{"compound": "tetragonal GdFe4Zn4Al4", "space_group": "I4/mmm, #139", "method": "PBE+U", "ΔE_f [eV atom⁻¹]": -0.24}
{"compound": "monoclinic Cs2Pb2Cl3Br3", "space_group": "Cm, #8", "system": "-0.8% biaxial strain in the (100) plane", "method": "PET-OMAD-S+D3(BJ) (machine-learned potential)", "cell volume per atom [Å^3/atom]": 36.5}